Calculated properties

We ran r2SCAN+rVV10 on aniline adsorbed on α-cristobalite SiO2(101) with 4.9 single silanols per nm² (molecular adsorption, coverage 0.61 nm⁻²) and found that its shortest hydrogen bond (O-H···N, from the surface's H to the acceptor) is 1.89 Å.

We ran r2SCAN+rVV10 on SiH2(NHtBu)2 adsorbed on Si(100)-(2×1), with one F on each dimer atom (coverage 0.42 per nm², intact) and found that its shortest hydrogen bond (N-H···F, from the adsorbate's H to the acceptor) is 2.06 Å, its largest change in Si-H bond length on adsorption is 0.037 Å and its largest change in Si-N bond length on adsorption is -0.018 Å.

When SiMe3(NHSiMe3) adsorbed on β-Si3N4(0001) with 6.0 NH2 and 6.0 NH per nm² (coverage 0.67 per nm², intact) is calculated with r2SCAN+rVV10, the shortest hydrogen bond (N-H···N, from the adsorbate's H to the acceptor) is 2.31 Å and the largest change in N-H bond length on adsorption is 0.012 Å.

We ran r2SCAN+rVV10 on HNEtMe adsorbed on hydroxylated α-Al2O3(0001), with 15.3 bridging OH per nm² (molecular adsorption, coverage 0.73 nm⁻²) and found that its shortest hydrogen bond (O-H···N, from the surface's H to the acceptor) is 1.99 Å.